First-principles data

[r2SCAN+rVV10] Fe2AlGa3 (C2) (remark: doubtful: the cell and its end members may not have kept one structure): energy of mixing from FeAl2 and FeGa2 in the Fddd structure = -14.42 meV/atom